compound  symmetry  system  theory  remark  result
pristine Ru(0001)  -  Cl atom (in Cl4Ta; bonded to Ta) of the adsorbed product of the step TaCl5 → TaCl4* + Cl*, adsorbate coverage of 0.99 per nm²  RPBE ΔSCF on r²SCAN+rVV10 geometries  not checked against measurements; the product may have lower forms  ΔEB(Cl 2p3/2) + Φ(adsorbate-free surface), relative to the average over 5 Cl bonded to Ta in gaseous TaCl5 -2.47 eV
bare Cu(100)  -  C atom (bonded to 3 H and C; one of 2 alike) of intact adsorbed Ru(EtCp)2, coverage 0.99 per nm²  RPBE ΔSCF on r²SCAN+rVV10 geometries  not checked against measurements; partly dissociated, with a bond stretched by over 18%  core-level C 1s binding-energy shift (relative to C bonded to 3 H and C in gaseous Ru(EtCp)2, after adding the adsorbate-free surface's work function) -0.65 eV
baddeleyite-type HfO2  -  H_i-Nb_Hf associate, charge +1, spin 1/2, about C1 symmetry, nucleus: O with 1 H at 1.91 Å, 1 Nb at 2.05 Å and 2 Hf at 2.08 to 2.14 Å, 2.05 Å from the atom with the most spin  r²SCAN on HSE06 geometries  in a test radical the isotropic part was over 25% off the all-electron value  ¹⁷O isotropic hyperfine coupling constant -1.54 MHz; uniaxial hyperfine constant b of the oxygen-17 nucleus (A∥ = a + 2b) -3.91 MHz
metathesis reaction ZrCl4 + BBr3 → ZrBrCl3 + BBr2Cl in the gas phase  -  -  transition-state theory with Eckart tunneling on r²SCAN-D4//ωB97X-D3(BJ)  not checked against measurements  common logarithm of the high-pressure limiting rate coefficient in cm³ molecule⁻¹ s⁻¹ at 100 °C -16.9; common logarithm of the high-pressure limiting rate coefficient in cm³ molecule⁻¹ s⁻¹ at 200 °C -16.4; common logarithm of the high-pressure limiting rate coefficient in cm³ molecule⁻¹ s⁻¹ at 300 °C -16.2; common logarithm of the high-pressure limiting rate coefficient in cm³ molecule⁻¹ s⁻¹ at 400 °C -15.9
alpha-quartz SiO2  P3221, No. 154  F_i-Zr_Si associate, charge 0, spin 1/2, about C1 symmetry, nucleus: Si with 4 O at 1.60 to 1.67 Å, 1.67 Å from the atom with the most spin  r²SCAN on HSE06 geometries  the isotropic part lacks core polarization  ²⁹Si isotropic hf coupling (Axx + Ayy + Azz)/3 21.2 MHz; axial component b of the ²⁹Si hyperfine tensor (A∥ = a + 2b) -0.80 MHz
non-crystalline Ga-Zn oxide of metal composition Ga:Zn = 1:2  -  H atom (neighbours Zn at 1.62 Å (which has 3 O), Zn at 1.85 Å (4 O); nearest O at 2.64 and 2.67 Å) at an O vacancy with one H 2.8 Å away (charge -1; as H on metal; the missing O was bonded to 3 Ga; the metals nearest to the vacant site are Ga at 1.5 Å, Ga at 1.6 Å, Ga at 2.5 Å, Zn at 3.3 Å and Zn at 3.7 Å)  r2SCAN  such values missed their lab check, which had only other elements; a learned potential made the glass; metals trap two of the electrons, and in HSE06 such forms are almost never as stable as charge +1  nuclear quadrupole coupling constant C_Q of ²H 0.047 MHz; quadrupolar asymmetry parameter ηQ 0.61
gaseous Y(OAc)3  -  name: tris(acetato)yttrium  ωB97M-V//ωB97X-D3(BJ)  -  O 2p contribution to the hole orbital after ionisation without geometry relaxation 96 %; r.m.s. radius of the orbital that loses an electron on vertical ionisation 2.6 Å
cubic Y2O3  -  H_i defect, spin magnetic moments of 0 and 1 μB in charge states +1 and 0, respectively  r2SCAN  one charge is never the lowest (negative U); from an extrapolated curve; such barriers missed their lab check, and real ones can be far lower  classical activation energy for electron capture at charge +1, from the CC diagram 0.14 eV; nonradiative electron capture barrier in the Marcus approximation, charge state +1 before capture 0.15 eV